Computed values

1. ZnSb2 [P41212], temperature: 600, bands: hse06, carriers: electrons, doping: 19: AMSET without the carriers' screening of phonons (r2SCAN's bands fitted to HSE06's, with spin-orbit coupling) electron POP scattering rate at 600 K (undoped crystal) 13.8 per ps, thermoelectric power from AMSET for 10¹⁹ electrons/cm³ at 600 K -482 μV/K
2. GeSn<sub>2</sub>Te<sub>3</sub> [P3m1, trigonal], temperature: 600, bands: hse06, carriers: electrons, doping: 19: AMSET without the carriers' screening of phonons (r2SCAN's bands fitted to HSE06's, with spin-orbit coupling) electron POP scattering rate at 600 K (undoped crystal) 43.7 per ps, thermoelectric power from AMSET for 10¹⁹ electrons/cm³ at 600 K -305 μV/K
3. Ga<sub>4</sub>Sb<sub>2</sub>SnTe [I-42m, tetragonal]: AMSET without the carriers' screening of phonons (r2SCAN's bands fitted to HSE06's, with spin-orbit coupling) electron POP scattering rate at 600 K (undoped crystal) 8.4 per ps
4. GeSbSe [Pnna, orthorhombic], temperature: 600, bands: hse06, carriers: electrons, doping: 19: AMSET without the carriers' screening of phonons (r2SCAN's bands fitted to HSE06's, with spin-orbit coupling) electron POP scattering rate at 600 K (undoped crystal) 84.9 per ps, thermoelectric power from AMSET for 10¹⁹ electrons/cm³ at 600 K -364 μV/K